Computed values

We ran r2SCAN on sodium substituting for gallium (Na_Ga) in wurtzite gallium(III) nitride [P6_3mc, hexagonal] (M_tot = 2 μ_B at q = 0, M_tot = 1 μ_B at q = -1) (remark: such barriers missed their lab check, and real ones can be far lower) and found that its E_b (Marcus), hole capture, q = -1 is 0.05 eV.
When Mn on Si's site in diamond cubic Si [Fd-3m] (net spin 3 μB at charge 0 and 4 μB at charge -1) is calculated with HISS (remark: may be a broken-symmetry spin state; the carrier changes its orbital on the way; such barriers missed their lab check, and real ones can be far lower), the Marcus-theory energy barrier to electron capture, initial charge 0 is 0.61 eV and the E_b (Marcus), hole capture, q = -1 is 0.87 eV.